DFT results

| compound | space group | system | experiment | functional | remark | result |
|---|---|---|---|---|---|---|
| tetragonal AgZn₂GaO₄ | I4̄2m, no. 121 | at 8 GPa | - | r2SCAN | - | calculated smallest direct gap 0.804 eV |
| triclinic W₆Mo₃Cr₃C₇N₅ | P1, no. 1 | - | - | HSE06 | - | density of states within about 0.4 eV of the Fermi level 0.258 states/eV per atom |
| hexagonal CrSn₂ | P6₂22, no. 180 | +1.5% equibiaxial strain in (0001), other strain components zero | - | r2SCAN | - | net magnetic moment 1.32 μB per atom |
| hexagonal CeCu₂Al₃ | P6/mmm, no. 191 | - | - | SevenNet-0 (machine-learned potential) | - | formation energy -0.42 eV per atom |
| monoclinic CdSn₂O₂Br₂ | C2/m, no. 12 | - | - | r2SCAN+rVV10 | - | mean electron effective mass 0.45 electron masses |
| stannite-type Cu₂ZnSiS₄ | - | -0.8% (110) biaxial strain | unstrained Cu2ZnSiS4 (wurtz-stannite, Pmn21): band gap 3.1 eV (indirect, E parallel to c, extrapolated to 0 K) | HSE06 | - | calculated band gap 2.54 eV |
| IrCo5Ag2 | Amm2 | +1% uniaxial strain along [001], other dimensions held | - | PBEsol | - | net magnetic moment 1.23 μB per atom |
| trigonal Mo₂CrTaN₄ | P3̄m1, no. 164 | in the unit cell of Mo₂CrRuN₄ | - | r2SCAN | - | elastic constant C33 868.2 GPa; elastic constant C44 254.0 GPa; Poisson's ratio (Hill average) 0.253; longitudinal speed of sound in a polycrystal 8.268 km/s; transverse speed of sound in a polycrystal 4.756 km/s; elastic Debye temperature 742.4 K |
| orthorhombic Co₃Zn₂B₂ | Cmmm, no. 65 | without spin polarization | - | PBEsol | - | calculated band gap 0.00 eV |
| rhombohedral Cd₆Cu | R3̄, no. 148 | in the unit cell of Ag₆Cu | - | HSE06 | - | density of states within about 0.2 eV of the Fermi level 0.265 states/eV per atom |
| monoclinic Cu₃AgCd₂Si₂S₈ | C2, no. 5 | - | - | r2SCANh | - | calculated band gap 2.04 eV |
| rhombohedral SrSnS₂ | R3̄m, no. 166 | - | - | AM05 | - | calculated smallest direct gap 1.254 eV |
| triclinic Sb₉Se₄S₂ | P1̄, no. 2 | - | - | PET-OMAD-S (machine-learned potential) | - | bulk modulus 49 GPa |
| cubic Y₆Ga₂N | Fm3̄m, no. 225 | - | - | r2SCAN | - | bulk modulus 65 GPa |
| L12 Pt₃Sn | - | - | - | PBEsol | doubtful: two programs disagree under PBEsol | refractive index at 193 nm 1.826 |
| orthorhombic KGaOS | Pmm2, no. 25 | - | - | PBEsol | - | formation energy -1.25 eV per atom |
| trigonal VMo₃Se₅Te₃ | P3m1, no. 156 | - | - | r2SCAN+rVV10 | - | net magnetic moment 0.11 μB per atom |
| hexagonal Mn₆AlGe | P6̄m2, no. 187 | - | - | MACE-MPA-0 (machine-learned potential) | not the ground state | lowest optical phonon at the zone centre (negative if imaginary) 75.28 cm⁻¹ |
| VFeAs2 | Pmc21 | spins up-up-down-down | - | r2SCAN | - | density of states within about 0.4 eV of the Fermi level 0.714 states/eV per atom; largest spin moment on one atom 2.319 μB |
| orthorhombic Mg₂PtO₄ | Cmmm, no. 65 | - | - | LDA | doubtful: it includes the strain energy of another functional's geometry | formation energy -2.12 eV per atom |
| orthorhombic Ba₂AlP₂ | Cmc2₁, no. 36 | - | - | HSE06 | doubtful: it includes the strain energy of another functional's geometry | formation energy -0.97 eV per atom |
| tetragonal ordered Sn₀.₅Ge₀.₅Te₂ | P4̄2c, no. 112 | - | - | r2SCAN | doubtful: it relaxed to a cell whose proportions differ from the given one's by over 8% | volume 37.4 Å³ per atom |
| monoclinic Hf₂Zr₂Se₇Te | Cm, no. 8 | at 3 GPa | - | HSE06+D3(BJ) | - | density of states within about 0.4 eV of the Fermi level 0.100 states/eV per atom |
| cubic NaBaHgBi | F4̄3m, no. 216 | +1.5% equibiaxial strain in (111), other strain components zero | - | LMBJ | - | hole mass (harmonic mean over directions) 0.687 m_e |
| tetragonal MgAg₂MoSe₄ | I4̄, no. 82 | - | - | PBEsol | not the ground state | formation energy -0.26 eV per atom |
| rhombohedral CdAs₂S₄ | R3̄m, no. 166 | - | - | PET-MAD-S 1.6+D3(BJ) (machine-learned potential) | - | shear modulus (Hill average) 18.98 GPa; Young's modulus (Hill average) 49.75 GPa; elastic constant C11 94.73 GPa; elastic constant C12 54.95 GPa; elastic constant C13 21.42 GPa; elastic constant C33 48.41 GPa |
| tetragonal MnNb₂O₆ | P4₂/mnm, no. 136 | - | - | r2SCAN+rVV10 | - | net magnetic moment 0.56 μB per atom |
| tetragonal Fe₅CoSi₂ | P4̄m2, no. 115 | - | - | SOGGA11 | - | net magnetic moment 1.17 μB per atom |
| trigonal Ta₃Pt₃Cu₄ | P3m1, no. 156 | - | - | MACE-MPA-0 (machine-learned potential) | without LO-TO splitting | highest zone-center phonon frequency 199 cm⁻¹ |
| PF3 | Ama2 | at 4 GPa | - | HSE06+D3 | - | volume 13.9 Å³ per atom |
| Ag2Cu3 | R-3m | - | - | r2SCAN+rVV10 | - | formation energy 0.12 eV per atom |
| orthorhombic SnGe₂STe₂ | Imm2, no. 44 | - | - | PET-MAD-S 1.6 (machine-learned potential) | - | formation energy -0.12 eV per atom |